First-principles data

ZB Al₀.₇₅Sc₀.₂₅N:Ca,O (4.17% of cations replaced by Ca, 4.17% of anions by O), fully relaxed, single Al₃₄Sc₁₂Ca₂N₄₆O₂ SQS; r2SCAN+rVV10; average Bader charge of Al: 2.48 e; average Bader charge of Sc: 1.86 e; average Bader charge of Ca: 1.43 e; average Bader charge of N: -2.31 e; average Bader charge of O: -1.70 e
layered hexagonal phase of AlN with zirconium on 6.25% of the cation sites and a compensating cation-vacancy concentration of 2.08% of those sites, constrained to stay flat, epitaxial constraint: wurtzite-phase (0001), biaxial strain -2%, single quasirandom configuration, Al₄₄Zr₃N₄₈; r2SCAN+rVV10; average Bader charge of Al: 2.52 e; average Bader charge of Zr: 2.30 e; average Bader charge of N: -2.46 e
monoclinic (P21/c) HfO2 with Al on 3.12% of the cation sites and H on 1.56% of the anion sites, stress-free, one quasi-random Hf31AlO63H cell; r2SCAN+rVV10; average Bader charge of Al: 2.58 e; average Bader charge of Hf: 2.72 e; average Bader charge of O: -1.37 e; average Bader charge of H: -0.63 e